Simulation summary

Task: estimate the ωB97M-V/SMD//B3LYP-D4 result for HF₂⁻ attack on Si(SiH₃)₃-H (a cluster representing silicon) with Si–H cleavage in water (no further explicit waters, etchant at 1 mol/L, associative path) (remark: this method missed its lab check; with so few waters the separated reactants lie too high, so the etchant seems too reactive).
Answer: ΔG of the reactant complex vs. separated reactants (25 °C) 23.6 kJ mol⁻¹, Gibbs energy of activation Δ‡G for TS1 measured from the isolated reactants (formation of the Si-F bond, 25 °C) 71.3 kJ mol⁻¹, free energy ΔG of the reaction intermediate referenced to infinitely separated reactants (adduct, 25 °C) 53.2 kJ mol⁻¹, Gibbs energy change from the separated reactants to transition state 2 (Si–H bond scission accompanied by hydrogen transfer) at 25 °C 74.6 kJ mol⁻¹ and Gibbs free energy change from the separated reactants to the product complex at 25 °C -48.8 kJ mol⁻¹